Task: estimate the EAM (force field) result for Co2Ag3Cu2 in C2/m.
Answer: lowest optical phonon at the zone centre (negative if imaginary) 91.00 cm⁻¹

Task: estimate the MACE-MPA-0 (machine-learned potential) result for rhombohedral Mg2Mn3S2Te3 in R3m.
Answer: lowest optical phonon at the zone centre (negative if imaginary) 24.15 cm⁻¹

Q: What does PBEsol give for rhombohedral CaCu2Ga in R-3m?
A: The lowest optical phonon at the zone centre (negative if imaginary) is 79.56 cm⁻¹.

Q: What does PBEsol give for cubic B12Ta in Fm-3m?
A: The lowest optical phonon at the zone centre (negative if imaginary) is 63.55 cm⁻¹.